r2SCAN run on TaNbGaB (space group P-3m1, no. 164) finished: imaginary part of the dielectric constant due to interband transitions at 3 eV = 18, imaginary part of the dielectric constant due to interband transitions at 5 eV = 12